DFT results

Within HSE, oxygen vacancy in amorphous In–Ga–Zn–O (In:Ga:Zn = 1:1:4) (O site with 1 In + 3 Zn neighbours, averaged over 6 sites, E$_{F}$ = CBM, ½O$_{2}$ reference) (remark: a learned potential made the glass; not checked against measurements) is found to have a charged-state formation energy (q = +2) of 3.72 eV. SiICH$_{3}$(ads) on TiSi(210) (Si-term., b < c < a) was studied in r²SCAN+rVV10//rev-vdW-DF2 (remark: the same calculation in rev-vdW-DF2 missed its lab check; some starts fell apart, so it may be short-lived), where its formation energy relative to CH$_{4}$(g), SiH$_{4}$(g), HI(g) and H$_{2}$(g) equals -1.52 eV.